| formula | case | method | remark | result |
|---|---|---|---|---|
| interstitial carbon near the 4H-SiC(112̄0)/SiO₂ interface | 2.2 Å into the amorphous SiO2 from interface 1, bonded to 1 O + 1 Si at charge +2, bonded to 1 O + 2 Si at charge -2, Fermi level at the VBM of 4H-SiC, against graphite | HISS | one site in one model; includes a wider rearrangement of the stack; the defect moves or rebonds away from this site; not checked against measurements | formation energy for a defect charge of +2 3.72 eV |
| amorphous SiO2 with 4.1 F per nm² | etch step (*O)2SiF2 + HF(g) + NH3(g) → (*O)SiF3 + *OH + NH3(g) (HF breaking the Si-O back bond, with NH3 as the proton's relay), at the Si that starts bonded to F at 1.56, F at 1.58, O at 1.60 and O at 1.61 Å, whose 1.61 Å bond breaks, 1.45 nm² cell | r2SCAN+rVV10 | one patch of a glass that a learned potential made; one site of one small amorphous model; the saddle covers only a later part of the step; the surface is metastable, as it has a lower form | ZPE(TS) − ZPE(separated reactants) 0.13 eV |
| amorphous InGaZnO4 of low density (4.75 g/cm³) | Ga atom (neighbours O at 1.82, 1.82, 1.84 and 1.85 Å; nearest metal In at 2.79 Å), defect-free, quenched sample 2 | HSE06 ΔSCF on r2SCAN geometries | not checked against measurements; a learned potential made the glass | Ga 2p XPS binding energy shift vs. the mean over Ga atoms in the defect-free film -0.53 eV |
| bare ruthenium(0001) | tetrakis(dimethylamido)hafnium adsorbed on a full inhibitor layer of benzaldehyde (bound by benzaldehyde → C7H5O* + ½ H2; 2.5 per nm²), less one molecule per cell,, 1.57 nm² of surface per supercell | r2SCAN+rVV10 | not checked against measurements; the inhibitors move aside, over an unknown barrier | molecular adsorption energy (negative if bound) -0.93 eV |